First-principles data

- chlorine-on-oxygen substitutional defect in InGaZnO₄ (amorphous, low density, 5.24 g/cm³), average over sites: HSE06 (relaxed in HSE06) (remark: a learned potential made the glass; not checked against measurements) V_O filling energy per ½Cl₂ (charge 0 vacant, +1 occupied, εF at the CBM, negative if energy is released) -2.04 eV, V_O filling energy per ½Cl₂ (charge +2 vacant, +1 occupied, εF at the CBM, negative if energy is released) -2.60 eV